ordered Ba<sub>0.5</sub>Sr<sub>0.5</sub>MoO<sub>4</sub> in I-4m2; DFT-r2SCAN; electric field gradient (EFG) V<sub>zz</sub> at barium nuclei 5.01 ×10²¹ V/m²; asymmetry parameter η of the Ba EFG tensor 0.00; Ba quadrupolar coupling magnitude 28.6 MHz; highest ν<sub>NQR</sub>(Ba) 14.3 MHz; electric field gradient (EFG) V<sub>zz</sub> at strontium nuclei 1.58 ×10²¹ V/m²; asymmetry parameter η of the Sr EFG tensor 0.00
MgZn2Sb2 in P-3m1; DFT-r2SCAN; perceptual lightness L* 76; a* value 1; b* (CIELAB color) -6; metric chroma C*<sub>ab</sub> 7
BaSr2PbO5 in Immm; DFT-r2SCAN; average atomic basin volume of barium from Bader analysis 26.3 Å3; average atomic basin volume of strontium from Bader analysis 17.4 Å3; average atomic basin volume of lead from Bader analysis 12.8 Å3; average atomic basin volume of oxygen from Bader analysis 16.0 Å3
FeMoO4 (ferrous molybdate) in C2; r²SCAN+U; heat of formation -1.82 eV atom⁻¹ [experiment: FeMoO4 (phase not stated): formation enthalpy = -257 kcal/mol (298 K)]
BaAg<sub>2</sub>Sn in R-3m; DFT-r2SCAN; electric field gradient (EFG) V<sub>zz</sub> at barium nuclei -5.93 ×10²¹ V/m²; asymmetry parameter η of the Ba EFG tensor 0.00; Ba quadrupolar coupling magnitude 33.8 MHz; highest ν<sub>NQR</sub>(Ba) 16.9 MHz; electric field gradient (EFG) V<sub>zz</sub> at silver nuclei 13.3 ×10²¹ V/m²; asymmetry parameter η of the Ag EFG tensor 0.00
La2IrAgZn4 in Amm2; DFT-r2SCAN; perceptual lightness L* 79; a* value 0.00; b* (CIELAB color) 3; metric chroma C*<sub>ab</sub> 3
ordered Ga<sub>0.2</sub>Al<sub>0.8</sub> in I4/mmm; DFT-r2SCAN; spectral extent of optical hyperbolicity 0.00 eV; average imaginary part of the interband relative permittivity (800–2500 nm) 57
CaRuPdSi<sub>2</sub> in I-4m2; DFT-r2SCAN; heat of formation -0.81 eV atom⁻¹
ordered ScGa<sub>1.5</sub>Al<sub>0.5</sub> in Fmmm; DFT-r2SCAN; heat of formation -0.59 eV atom⁻¹
RbKGa<sub>3</sub> in I4/mmm; DFT-r2SCAN; electron band mass 0.23 mₑ
AgAu<sub>5</sub>Al<sub>4</sub> in Immm; DFT-r2SCAN; ω<sub>p</sub> 5.67 eV; r.m.s. Fermi speed 8.55 ×10⁵ m/s; λ × ρ<sub>0</sub> 14.1 ×10⁻¹⁶ Ω m²; lowest free-carrier plasma energy 5.57 eV; maximum plasma frequency 5.78 eV; ρλ product along the best axis 12.5 ×10⁻¹⁶ Ω m²
RbGaO<sub>2</sub> in Pbca; DFT-r2SCAN; electron band mass 0.37 mₑ
BaPd<sub>2</sub>O<sub>4</sub> in I4<sub>1</sub>/a; DFT-r2SCAN; mean local plus induced spin moment per Pd atom 0.99 μB
RbTl(HF<sub>2</sub>)<sub>2</sub> in I422; DFT-r2SCAN; calculated smallest valence-to-conduction band separation at the same k-point 5.90 eV; calculated E<sub>gap</sub> with SO coupling 4.95 eV
Sr<sub>2</sub>BiF in Cmce; r²SCAN+rVV10; electric field gradient (EFG) V<sub>zz</sub> at bismuth nuclei -13.0 ×10²¹ V/m²; asymmetry parameter η of the Bi EFG tensor 0.09; Bi quadrupolar coupling magnitude 132 MHz; highest ν<sub>NQR</sub>(Bi) 22.1 MHz; electric field gradient (EFG) V<sub>zz</sub> at fluorine nuclei -0.77 ×10²¹ V/m²; asymmetry parameter η of the F EFG tensor 0.65
Tl<sub>2</sub>VCl<sub>6</sub> in I4/mmm; r²SCAN+U+rVV10; shortest V–Cl distance 2.30 Å; shortest Tl–Cl distance 3.40 Å